Simulation summary

oxidative addition Ir(CH2CHCH2)(CO)2(g) + HI(g) → IrH(CH2CHCH2)I(CO)2(g) by transition-state theory with Eckart tunneling on ωB97M-V//ωB97X-D3(BJ) (remark: this method missed its lab check on rates; overstated, as the saddle lies below the reactants; may be far slower at low pressure) → decadic logarithm of the fraction of reactive collisions in the infinite-pressure limit at 100 °C -2.9, decadic logarithm of the fraction of reactive collisions in the infinite-pressure limit at 200 °C -3.2, decadic logarithm of the fraction of reactive collisions in the infinite-pressure limit at 300 °C -3.4, decadic logarithm of the fraction of reactive collisions in the infinite-pressure limit at 400 °C -3.5